We ran DFT (PBE) on In₂GaP₂As [I4̄m2] and found that its calculated minimum direct band gap is 0.451 eV.